According to DD-PBE0 on HSE06 geometries, a vanadium dopant on a titanium site in rutile TiO2 (space group P4_2/mnm) (charge 0, spin 1/2, about C2v symmetry, nucleus: Ti with 6 O at 1.90 to 2.01 Å, 2.92 Å from the atom with the most spin, mean of 2 alike) (remark: hardly checked against measurements for such a metal; its structure isn't quite that of the measured centre) has a ⁴⁷Ti Fermi contact term a_iso of -5.60 MHz and an A_dip(⁴⁷Ti) (A∥ = A_iso + 2A_dip) of 0.14 MHz.